initially bare rutile TiO2(110), after adsorbing 2.6 HF per nm², 1.15 nm² cell by RPBE//r2SCAN+rVV10 (remark: a rebuilt layer, which a real surface needn't reach; sensitive to the slab's thickness) -> modification-induced vacuum level shift, measured against the potential deep inside the slab 0.11 eV
hydroxylated monoclinic HfO2(-111), with 2.3 terminal OH and 2.3 bridging OH per nm², after replacing 4.6 OH per nm² by Br, 1.31 nm² cell by HSE06//r2SCAN+rVV10 -> modification-induced vacuum level shift, measured against the potential deep inside the slab 1.13 eV